Calculations on niobium mononitride in Fm-3m ([111] tensile test at a constant confining pressure of 4 GPa, other stresses relaxed, stress and strain measured from the hydrostatically compressed state) with r2SCAN meta-GGA (remark: in r2SCAN the structure is unstable, or nearly so, even before it's strained) yield a transverse strain along [1-10] at 60% tensile strain of -9.8 %.
Calculations on platinum dialuminide in Fm-3m (fluorite structure, uniaxial tension along [221], all other stress components relaxed) with r2SCAN meta-GGA (remark: past the first instability in r2SCAN) yield a transverse strain along [1-10] at 25% tensile strain of -1.6 %, a transverse strain along [1-10] at 27.5% tensile strain of -2.4 %, a transverse strain along [1-10] at 30% tensile strain of -3.1 % and a transverse strain along [1-10] at 32.5% tensile strain of -4.1 %.
Calculations on BAs in F-43m (in tension along [221], other stresses relaxed) with r2SCAN meta-GGA yield a transverse strain perpendicular to the loading direction and to [1-10] at 15% tensile strain of -2.0 %, a transverse strain perpendicular to the loading direction and to [1-10] at 17.5% tensile strain of -2.2 % and a transverse strain perpendicular to the loading direction and to [1-10] at 20% tensile strain of -2.2 %.
With r2SCAN meta-GGA, we obtain for BeSe in F-43m (in tension along [110], other stresses relaxed) a transverse strain perpendicular to the loading direction and to [001] at 1% tensile strain of 0.0 %, a transverse strain perpendicular to the loading direction and to [001] at 2.5% tensile strain of 0.0 %, a transverse strain perpendicular to the loading direction and to [001] at 5% tensile strain of -0.1 %, a transverse strain perpendicular to the loading direction and to [001] at 7.5% tensile strain of -0.1 %, a transverse strain perpendicular to the loading direction and to [001] at 10% tensile strain of -0.1 % and a transverse strain perpendicular to the loading direction and to [001] at 12.5% tensile strain of -0.1 %.
With r2SCAN meta-GGA, we obtain for indium(III) arsenide in F-43m ([100] tensile test at a constant confining pressure of 4 GPa, other stresses relaxed, stress and strain measured from the hydrostatically compressed state) a transverse strain perpendicular to the loading direction and to [010] at 1% tensile strain of -0.4 %, a transverse strain perpendicular to the loading direction and to [010] at 2.5% tensile strain of -1.0 %, a transverse strain perpendicular to the loading direction and to [010] at 5% tensile strain of -1.9 %, a transverse strain perpendicular to the loading direction and to [010] at 7.5% tensile strain of -2.7 %, a transverse strain perpendicular to the loading direction and to [010] at 10% tensile strain of -3.5 % and a transverse strain perpendicular to the loading direction and to [010] at 12.5% tensile strain of -4.2 %.
Calculations on hafnium mononitride in Fm-3m (tensile axis ∥ [110], all other σij = 0) with r2SCAN meta-GGA yield a transverse strain perpendicular to the loading direction and to [001] at 1% tensile strain of -0.4 %, a transverse strain perpendicular to the loading direction and to [001] at 2.5% tensile strain of -1.1 %, a transverse strain perpendicular to the loading direction and to [001] at 5% tensile strain of -2.0 %, a transverse strain perpendicular to the loading direction and to [001] at 7.5% tensile strain of -2.8 %, a transverse strain perpendicular to the loading direction and to [001] at 10% tensile strain of -3.4 % and a transverse strain perpendicular to the loading direction and to [001] at 12.5% tensile strain of -4.0 %.
With r2SCAN meta-GGA, we obtain for RuAl in Pm-3m (in tension along [210], other stresses relaxed) (remark: past the first instability in r2SCAN) a transverse strain perpendicular to the loading direction and to [001] at 22.5% tensile strain of -4.6 %.
Calculations on RuO2 in P42/mnm (rutile-type structure, in tension along [100], other stresses relaxed) with r2SCAN meta-GGA (remark: run without spin, though a magnetic state lies lower at the highest stress; past the first instability in r2SCAN) yield a transverse strain along [010] at 17.5% tensile strain of -12.3 %, a transverse strain along [010] at 20% tensile strain of -13.4 %, a transverse strain along [010] at 22.5% tensile strain of -14.5 %, a transverse strain along [010] at 25% tensile strain of -15.5 %, a transverse strain along [010] at 27.5% tensile strain of -16.3 % and a transverse strain along [010] at 30% tensile strain of -17.1 %.
With r2SCAN meta-GGA, we obtain for platinum in Fm-3m (tensile axis ∥ [100], all other σij = 0) (remark: a lower, probably false magnetic state was set aside; past the first instability in r2SCAN) a transverse strain along [010] at 37.5% tensile strain of -7.4 % and a transverse strain along [010] at 40% tensile strain of -7.5 %.
Calculations on CoFe in Pm-3m (in tension along [100], other stresses relaxed) with DFT (PBEsol) yield a transverse strain perpendicular to the loading direction and to [010] at 1% tensile strain of -0.4 %, a transverse strain perpendicular to the loading direction and to [010] at 2.5% tensile strain of -0.9 %, a transverse strain perpendicular to the loading direction and to [010] at 5% tensile strain of -1.9 %, a transverse strain perpendicular to the loading direction and to [010] at 7.5% tensile strain of -2.9 %, a transverse strain perpendicular to the loading direction and to [010] at 10% tensile strain of -3.9 % and a transverse strain perpendicular to the loading direction and to [010] at 11.2% tensile strain of -4.5 %.
With r2SCAN meta-GGA, we obtain for stannic oxide in P4_2/mnm (rutile-type, tension parallel to [001] (other stress components fully relaxed)) a transverse strain perpendicular to the loading direction and to [100] at 15% tensile strain of -4.6 %, a transverse strain perpendicular to the loading direction and to [100] at 17.5% tensile strain of -5.2 % and a transverse strain perpendicular to the loading direction and to [100] at 20% tensile strain of -5.8 %.
With r2SCAN meta-GGA, we obtain for strontium fluoride in Fm-3m (fluorite structure, uniaxial tension along [111], all other stress components relaxed) a transverse strain along [1-10] at 1% tensile strain of -0.3 %, a transverse strain along [1-10] at 2.5% tensile strain of -0.7 %, a transverse strain along [1-10] at 5% tensile strain of -1.4 %, a transverse strain along [1-10] at 7.5% tensile strain of -2.0 %, a transverse strain along [1-10] at 10% tensile strain of -2.6 % and a transverse strain along [1-10] at 12.5% tensile strain of -3.0 %.
Calculations on tungsten disilicide in I4/mmm (C11b phase, under uniaxial tensile stress along [111]) with r2SCAN meta-GGA yield a transverse strain perpendicular to the loading direction and to [1-10] at 1% tensile strain of -0.2 %, a transverse strain perpendicular to the loading direction and to [1-10] at 2.5% tensile strain of -0.4 %, a transverse strain perpendicular to the loading direction and to [1-10] at 5% tensile strain of -0.6 %, a transverse strain perpendicular to the loading direction and to [1-10] at 7.5% tensile strain of -0.8 % and a transverse strain perpendicular to the loading direction and to [1-10] at 10% tensile strain of -1.1 %.
With r2SCAN meta-GGA, we obtain for Rh2Si in Pnma (Co2Si-type structure, axes b < a < c, in tension along [100], other stresses relaxed) a transverse strain perpendicular to the loading direction and to [010] at 15% tensile strain of -5.2 %, a transverse strain perpendicular to the loading direction and to [010] at 17.5% tensile strain of -5.8 %, a transverse strain perpendicular to the loading direction and to [010] at 18.8% tensile strain of -6.1 %, a transverse strain perpendicular to the loading direction and to [010] at 20% tensile strain of -6.5 % and a transverse strain perpendicular to the loading direction and to [010] at 22.5% tensile strain of -7.1 %.
With r2SCAN meta-GGA, we obtain for an ordered substitutional alloy with Y occupying 1/16 of the Ru sites in ruthenium metal in P6_3/mmc (neutral Ru15Y supercell, space group P-6m2, uniaxial tension along [0001], all other stress components relaxed) (remark: run without spin, though a magnetic state lies lower at the highest stress) a transverse strain perpendicular to the loading direction and to [2-1-10] at 1% tensile strain of -0.2 %, a transverse strain perpendicular to the loading direction and to [2-1-10] at 2.5% tensile strain of -0.6 %, a transverse strain perpendicular to the loading direction and to [2-1-10] at 5% tensile strain of -1.1 %, a transverse strain perpendicular to the loading direction and to [2-1-10] at 7.5% tensile strain of -1.5 %, a transverse strain perpendicular to the loading direction and to [2-1-10] at 10% tensile strain of -2.0 % and a transverse strain perpendicular to the loading direction and to [2-1-10] at 12.5% tensile strain of -2.4 %.
With r2SCAN meta-GGA, we obtain for zinc(II) sulfide in F-43m (tensile axis ∥ [100], all other σij = 0) a transverse strain perpendicular to the loading direction and to [010] at 15% tensile strain of -4.7 %, a transverse strain perpendicular to the loading direction and to [010] at 17.5% tensile strain of -5.2 %, a transverse strain perpendicular to the loading direction and to [010] at 20% tensile strain of -5.7 %, a transverse strain perpendicular to the loading direction and to [010] at 22.5% tensile strain of -6.2 %, a transverse strain perpendicular to the loading direction and to [010] at 25% tensile strain of -6.6 % and a transverse strain perpendicular to the loading direction and to [010] at 27.5% tensile strain of -6.9 %.